Formula & Case & Method & Remark & Result \\
\hline
amorphous SiO2 surface bearing 4.1 OH groups per nm² & reaction OH* + ethanedithiol → C2H5S2* + H2O (ethanedithiol = 1,2-ethanedithiol), simulation cell cross-section 1.45 nm² & ωB97M-V//r²SCAN+rVV10 & r2SCAN+rVV10 missed its lab check on barriers; one patch of a glass that a learned potential made; the slab has a lower form & barrier height measured from the adsorbed state 1.82 eV; transition-state energy relative to the separated reactants 0.94 eV \\
Si(100)-(2×1), with one F on each dimer atom & etch step (*Si)2SiF2 + H2O(g) → (*Si)SiF2(OH) + *SiH (H2O breaking the Si-Si back bond; once the site has reacted with 1 F2), 1.18 nm² cell & rev-vdW-DF2//r²SCAN+rVV10 & r2SCAN+rVV10 missed its lab check on barriers & barrier height ΔE‡ above the adsorbed pre-reaction complex 0.99 eV; transition-state energy relative to the separated reactants 0.51 eV; energy barrier for the reverse reaction 1.43 eV \\